Simulation summary

LDA gives La2YAl3O9 (Cmmm) (remark: doubtful: it includes the strain energy of another functional's geometry) a ΔE_f of -3.65 eV per atom. PBE gives Rh3DyC (Pm-3m, no. 221) an electronic density of states near the Fermi level (within about 0.2 eV) of 3.269 states/eV per atom, a spin polarisation near the Fermi level of -94.82 % and a largest local magnetic moment (spin contribution) of 4.830 μ_B. PBEsol predicts that Sr2GaNbO6 (P4/mmm) (remark: doubtful) has an effective mass of electrons of 0.41 m_e. Experiment gives Si3N4 (c (cubic), Fd-3m) at ambient pressure a band gap of 4.8 eV. PBEsol0 predicts that γ-silicon nitride (pressure: 4 GPa) has a calculated bandgap energy of 5.48 eV.